DFT results

DFT-PBEsol predicts that CdZn5Se5Te [Cm, monoclinic] has a formation energy of -0.59 eV/atom.

BLYP predicts that the (100) surface of Ga [Cmce] (6.8 Å film) (remark: doubtful) has a density of states within about 0.2 eV of the Fermi level of 0.498 states/eV per atom.

DFT-HSE06 predicts that the neutral O vacancy (next to 1 Hf and 1 Ti) in Pb2HfTiO6 [Cm, monoclinic] (supercell of 30 atoms) has a theoretical gap between filled and empty levels of 1.714 eV.

DFT-HSE06 gives NaLiV2O6 [C2/c, monoclinic] a theoretical band gap of 4.65 eV.

r²SCAN+rVV10 gives Al at the Sn position in SnSi9 [R3m, rhombohedral] (1 in every 4 substituted) a substitution energy of -0.25 eV.

r²SCAN+rVV10 gives TiIrSi2 [Pmc21] a density of states within about 0.2 eV of the Fermi level of 0.568 states/eV per atom.

r²SCAN+rVV10 predicts that a neutral Se-on-Te antisite (next to 3 W) in NbWSe2Te2 [P3m1] (24-atom cell) has a density of states within about 0.4 eV of the Fermi level of 0.421 states/eV per atom.

DFT-PBEsol predicts that a neutral Mn-on-Ni antisite (next to 4 Mn and 8 Ni) in MnCoNi6 [P4/mmm] (32-atom cell, from the pure elements) has a formation energy of 0.68 eV.